Computed values

compound; symmetry; case; method; PBEsol mean lattice thermal conductivity κL at 600 K [W/(m K)]
NbAcO₄; No. 88; temperature: 600; Boltzmann equation in PBEsol; 1.80
thorite (thorium orthosilicate); -; -; Boltzmann equation in PBEsol; 7.13